First-principles data

r2SCAN+rVV10 predicts that the (10-10) surface of NiAs-type ScTe (space group P63/mmc) (ending in Te over 2 Sc) has a workfunction of 3.8 eV.